Computed values

## an intermediate of the gas-phase insertion TiCl4 + SiHCl → Ti(SiHCl2)Cl3, singlet, with both the old and the new bonds, off the path
PW6B95-D3(BJ)//ωB97X-D3(BJ) results
remark: not checked against measurements
H_rel (298 K, separated reactants as zero): -91.6 kJ mol⁻¹

## the reactant complex of the gas-phase oxidative addition Ir(Me-amd)(CO) + CH3OH → IrH(Me-amd)(CH3O)(CO), singlet; Me-amd: N,N'-dimethylacetamidinate
PW6B95-D3(BJ)//ωB97X-D3(BJ) results
remark: not checked against measurements
H_rel (298 K, separated reactants as zero): -106.7 kJ mol⁻¹

## intermediate of the gas-phase ligand exchange Sc(N(CH3)2)3 + BH3 → ScH(N(CH3)2)2 + BH2N(CH3)2, singlet, with both the old and the new bonds
PW6B95-D3(BJ)//ωB97X-D3(BJ) results
remark: not checked against measurements
H_rel (298 K, separated reactants as zero): -247.9 kJ mol⁻¹

## pre-reaction complex of the gas-phase protolysis MoO(OH)3Cl + H2O → MoO(OH)4 + HCl, singlet
PBE0-D3(BJ)//ωB97X-D3(BJ) results
remark: not checked against measurements
H_rel (298 K, separated reactants as zero): -43.8 kJ mol⁻¹

## gas-phase InCl3 + BBr3 ligand-exchange product complex before dissociation into InBrCl2 and BBr2Cl, singlet
r2SCAN-D4//ωB97X-D3(BJ) results
remark: not checked against measurements
H_rel (298 K, separated reactants as zero): -60.6 kJ mol⁻¹

## intermediate in the gas-phase ligand-exchange reaction WH(O)2Cl + AlH3 → WH2(O)2 + AlH2Cl, singlet, whose only reacting bonds are the old W-Cl and the new W-H
PW6B95-D3(BJ)//ωB97X-D3(BJ) results
remark: not checked against measurements
H_rel (298 K, separated reactants as zero): -162.5 kJ mol⁻¹

## reactant-side complex of the gas-phase abstraction Sn(N(CH3)2)4 + OH = Sn(CH3NCH2)(N(CH3)2)3 + H2O, doublet
r2SCAN-D4//ωB97X-D3(BJ) results
remark: not checked against measurements
H_rel (298 K, separated reactants as zero): -191.0 kJ mol⁻¹

## product complex of the gas-phase abstraction Cu(P(CH3)3)Cp + O → Cu(P(CH2)(CH3)2)Cp + OH, triplet
ωB97M-V//ωB97X-D3(BJ) results
remark: not checked against measurements
H_rel (298 K, separated reactants as zero): -166.4 kJ mol⁻¹

## encounter complex for gas-phase conversion of SiH2ClCH3 and AlH3 into SiH3Cl and AlH2(CH3) by ligand exchange, singlet
ωB97M-V//ωB97X-D3(BJ) results
remark: not checked against measurements
H_rel (298 K, separated reactants as zero): -38.5 kJ mol⁻¹

## encounter complex of HfI4 and CH3C(O)OH in the gas-phase protolysis yielding Hf(CH3C(O)O)I3 and HI, singlet
r2SCAN-D4//ωB97X-D3(BJ) results
remark: not checked against measurements
H_rel (298 K, separated reactants as zero): -79.4 kJ mol⁻¹

## reactant complex of the gas-phase protolysis SiH(N(CH3)2)3 + HCl → SiCl(N(CH3)2)3 + H2, singlet
ωB97M-V//ωB97X-D3(BJ) results
remark: not checked against measurements
H_rel (298 K, separated reactants as zero): -34.5 kJ mol⁻¹

## gas-phase MoCl4 + Al(C2H5)3 ligand-exchange product complex before dissociation into Mo(C2H5)Cl3 and Al(C2H5)2Cl, triplet
PBE0-D3(BJ)//ωB97X-D3(BJ) results
remark: not checked against measurements
H_rel (298 K, separated reactants as zero): -184.2 kJ mol⁻¹